PBEsol gives a (1 0 0) slab of Na2O4PTl (#121) (14.1 Å slab) an E_vac − E_VBM of 5.71 eV.
HSE06 predicts that HfSe8Si2Zr (#82) has a ΔHf of -0.77 eV/atom.
PBEsol+SOC gives substitutional Ni on the Cu site (NiCu) in chalcopyrite copper aluminum diselenide (25% Ni doping) a net spin magnetization integrated over the cell of 0.996 μB, a maximum site-projected spin moment of 0.740 μB and a largest orbital moment magnitude on any atom of 0.180 μB.
BLYP predicts that Al25P27Te2 (#44) (pair in the middle configuration) (remark: doubtful: it includes the strain energy of another functional's geometry) has a defect pairing energy (negative when pairing is favourable) of -0.269 eV.